crystal & space group & observed & functional & remark & result \\
\hline
RbRh2As2 & I4/mmm & - & r²SCAN+rVV10 & - & E$_{form}$ -0.69 eV per atom \\
Li$_2$PdH$_2$ & I4/mmm, tetragonal & - & DFT (r2SCAN) & - & minimum plasma frequency over all directions 0.92 eV; largest plasma energy ħω_p along any direction 3.95 eV; rms Fermi velocity 7.86 10⁵ m/s; product of bulk resistivity and electron mean free path 37.5 10⁻¹⁶ Ω m²; resistivity times electron mean free path along the axis where the product is smallest 25.7 10⁻¹⁶ Ω m²; (ρλ)_max (worst axis) 469.2 10⁻¹⁶ Ω m² \\
NaCl-type HgTe & - & HgTe (F-43m): cohesive energy = 295 kJ/mol, or 1.53 eV per atom (heats of formation); HgTe (zincblende, F-43m): density = 8.12 g/cm³ (calculated from unit cell) & DFT (r2SCAN) & - & crystal density 9.65 g/cm3; formation energy ΔE$_{cp}$ relative to the most competing phases 151 meV/atom; cohesive energy (E$_{coh}$) 1.42 eV per atom; DOS at E$_F$ 0.63 per eV per atom \\
ordered Ta$_{0.25}$Nb$_{0.75}$ & Pm$\bar{3}$n, cubic & - & DFT (r2SCAN) & - & crystal density 10.31 g/cm3; cohesive energy (E$_{coh}$) 6.75 eV per atom; DOS at E$_F$ 0.99 per eV per atom \\
Na$_3$Zr$_2$Sn$_2$N$_5$ & P3m1, trigonal & - & hybrid DFT (HSE06) & - & calculated direct gap E$_g$^dir 1.84 eV \\
GdAg$_4$Ge$_2$ & Cmmm, orthorhombic & - & DFT (r2SCAN) & - & magnetic moment 0.00 μ_B/atom \\
Sc$_4$Sb$_2$O & I4/mmm, tetragonal & - & DFT-PBE & metallic, and in good metals electrons carry most of the heat & Debye-averaged speed of sound 2.92 km/s; maximum sound velocity over all directions 5.94 km/s; speed of the slowest acoustic mode in its slowest direction 2.26 km/s; Z$_{ac}$ (polycrystalline) 26.4 MRayl; κ$_{min}$ (Cahill, 300 K) 0.72 W m-1 K-1 \\
MnPtAl & P6$_3$/mmc, hexagonal & - & DFT (r2SCAN) & the magnetic order is undecided & magnetic moment 1.33 μ_B/atom \\